At the PBEsol level, tetragonal Au$_4$RuSc$_5$ [P4/mmm, no. 123] shows a formation energy of -0.79 eV per atom.
According to PBEsol, tetragonal BiAgCa [P4/nmm, no. 129] has a formation energy of -0.57 eV per atom.
According to MACE-MPA-0 (machine-learned potential), rhombohedral AgCo$_4$Ru$_2$ [R3m, no. 160] has a softest optical mode frequency at q = 0 (negative if unstable) of 50.70 cm-1.
According to r²SCAN+D3(BJ), monoclinic C$_3$H$_3$BrN$_2$O$_3$ [P2$_1$/m, no. 11] (-1% biaxial strain parallel to (001)) has a computed smallest valence-to-conduction band gap at the same k-point of 3.281 eV.